DFT results

Calculations on the rearrangement of Ti(NH2)I4* into Ti(HI)(NH)I3* on the N/Ti termination of TiN(100) with optB88-vdW//rev-vdW-DF2 (remark: this method puts whole depositions too far uphill) yield a reaction energy (each species adsorbed separately) of 1.01 eV. With ωB97M-V//r2SCAN+rVV10 with a CCSD(T) cluster correction, we obtain for the reaction SiH2CH3* + H* → SiH2* + CH4(g) (elimination from an adsorbed fragment; the group's CH3 leaves with the other site's H) at neighbouring atoms of two dimers in one row (Ge-SiH2CH3 and Ge-H) on otherwise H-terminated Si(001)-(2×1) (2.36 nm² cell) (remark: not checked against measurements; the path's product lies well above the lowest) a reaction energy (to the separated products) of 2.33 eV, a reaction energy (to the adsorbed products, before desorption) of 2.16 eV and a desorption energy of the gaseous product of 0.17 eV. Calculations on the reaction [C4H9S]* + HfCp2Cl2 → Cl* + [C4H9S]Hf(C5H5)2Cl (HfCp2Cl2 = dichlorobis(cyclopentadienyl)hafnium) at a full inhibitor layer of butanethiol (bound by BuSH + OH* → C4H9S* + H2O; 3.3 per nm²) on amorphous HfO2 film surface with an areal OH density of 6.7/nm² (1.19 nm² cell) with optB88-vdW//r2SCAN+rVV10 (remark: not checked against measurements; one patch of a glass that a learned potential made; the separated products may be too high) yield a reaction energy (from the separated reactants to the separated products) of 0.78 eV. With HSE06-D3(BJ)//r2SCAN+rVV10, we obtain for the reaction O-H* + Si2Cl6 → O-Si(SiCl3)Cl2* + HCl (first ligand exchange; SiCl3 = trichlorosilyl) on amorphous InGaZnO4 with 6.9 OH per nm² (1.16 nm² cell) (remark: not checked against measurements; one patch of a glass that a learned potential made) a reaction energy (from the separated reactants to the separated products) of -1.02 eV, a reaction energy (from the separated reactants to the separated products, at the best site found) of -1.19 eV, a reaction energy (from the separated reactants to the adsorbed products, before desorption) of -1.45 eV and a desorption energy of the gaseous product of 0.44 eV. Calculations on the reaction Si(CH3)(OC(CH3)(CHC(CH3)(O)))* → SiOC(CH3)(CHC(CH3)(O))* + CH3* on Ir(111) with r2SCAN+rVV10//rev-vdW-DF2 (remark: not checked against measurements) yield a reaction energy (each species adsorbed separately) of 0.69 eV. Calculations on the surface reaction SiI3OC(CH3)(CHC(CH3)(O))(ads) → acac(ads) + SiI3(ads) on IrSi(011) with Si termination (lattice parameters b < a < c) (acac: acetylacetonate) with r2SCAN+rVV10//rev-vdW-DF2 (remark: not checked against measurements; a lower, chelated state may have been missed) yield a reaction energy (each species adsorbed separately) of -1.19 eV. With RPBE//rev-vdW-DF2, we obtain for the loss of one F atom from adsorbed MoOF2 to the Mo(321) surface, leaving MoOF* and F* (remark: this method puts whole depositions too far uphill) a reaction energy (each species adsorbed separately) of -0.86 eV. With r2SCAN+rVV10, we obtain for the reaction Mo(CO)6 → Mo(CO)5* + CO at a full inhibitor layer of HCOOH (bound by HCOOH + NH2* → CHO2* + NH3; 4.3 per nm²) on a-Si3N4 surface bearing 4.3 NH2 groups and 4.3 NH groups per nm² (1.16 nm² cell) (remark: not checked against measurements; its edge-sharing tetrahedra may be unusually reactive; one patch of a glass that a learned potential made; the separated products may be too high; the slab has a lower form) a reaction energy (from the separated reactants to the separated products) of 0.74 eV. With RPBE//rev-vdW-DF2, we obtain for the conversion of MoONCl2* and H* to MoONCl* and HCl* on the mixed Mo–N termination of β-Mo2N(001) (remark: this method puts whole depositions too far uphill) a reaction energy (each species adsorbed separately) of 1.70 eV. Calculations on the bond-breaking step HCOO* → CO2* + hydrogen adatom on rhodium (111) with a preadsorbed CO density of 6.0 nm⁻² (1.01 nm² cell) with rev-vdW-DF2 (remark: not checked against measurements) yield a reaction energy (each species adsorbed separately) of 0.07 eV. Calculations on the reaction EtI → C2H4* + I* + H* (in which further bonds part too; EtI = iodoethane) on bare W(110) surface (1.13 nm² cell) with RPBE//r2SCAN+rVV10 (remark: not checked against measurements; other bonds change too) yield a reaction energy (from the separated reactants to the adsorbed products) of -2.61 eV. With r2SCAN+rVV10//rev-vdW-DF2, we obtain for SiClN(CH3)2* → N(CH3)2* + SiCl* on the Si-terminated ZrSi2(021) surface (c < a < b) (remark: not checked against measurements) a reaction energy (each species adsorbed separately) of -0.83 eV.